Simulation summary

| formula | space group | case | theory | remark | result |
|---|---|---|---|---|---|
| hcp iridium | - | at 20 GPa | TPSS | - | N(E) within ~0.2 eV of E_F 1.086 states/eV per atom |
| VReS₂Se₂ | P6̄m2, hexagonal | - | r2SCAN | doubtful: the cells may be in different spin or electronic states, so their differences needn't come from the stated change | N(E) within ~0.2 eV of E_F 0.437 states/eV per atom; spin polarization near the Fermi level -5.90 % |
| Nb (niobium) | Im3̄m, cubic | - | r2SCAN | - | N(E) within ~0.2 eV of E_F 1.448 states/eV per atom; average v_F 5.836 10⁵ m/s |
| TaMoSe₂Te₂ | P3m1, trigonal | +1.6% biaxial strain in the (0001) plane | TPSS | - | N(E) within ~0.2 eV of E_F 0.516 states/eV per atom |
| C54 titanium disilicide | Fddd, orthorhombic | - | LDA | - | N(E) within ~0.2 eV of E_F 0.361 states/eV per atom |
| B2 cobalt aluminide | Pm3̄m, cubic | - | PBE+SOC | - | N(E) within ~0.2 eV of E_F 0.447 states/eV per atom; average v_F 3.074 10⁵ m/s |
| layered perovskite Sr2RuO4 | I4/mmm | -0.8% biaxial strain in the (001) plane | PBE | - | N(E) within ~0.2 eV of E_F 0.465 states/eV per atom; spin polarization near the Fermi level 9.41 %; largest single-site spin moment (m_max) 0.182 μ_B; strain-induced change in total energy 1.756 meV/atom; ⟨σ_∥⟩ (tension positive) -2.577 GPa |
| Lu₂IrNi intermetallic | Fm3̄m, cubic | on the lattice of Dy2IrNi | r2SCAN | - | N(E) within ~0.2 eV of E_F 0.507 states/eV per atom; average v_F 6.334 10⁵ m/s; largest single-site spin moment (m_max) 0.000 μ_B |
| rock-salt indium phosphide | Fm3̄m, cubic | - | PBE | - | N(E) within ~0.2 eV of E_F 0.523 states/eV per atom; average v_F 7.259 10⁵ m/s |
| BaTiTe3 | P63/mmc | -2% biaxial strain in the (0001) plane | r2SCAN | - | N(E) within ~0.2 eV of E_F 0.394 states/eV per atom; strain-induced change in total energy 6.248 meV/atom; ⟨σ_∥⟩ (tension positive) -1.555 GPa |
| CuVOTe | P4/nmm, tetragonal | +1% biaxial strain in the (001) plane | PBE+U | - | N(E) within ~0.2 eV of E_F 0.268 states/eV per atom; spin polarization near the Fermi level 55.84 %; largest single-site spin moment (m_max) 2.021 μ_B |
| PbHg₃SeTe₃ | P4/mmm, tetragonal | at 3 GPa | optB86b-vdW | doubtful | N(E) within ~0.2 eV of E_F 0.426 states/eV per atom |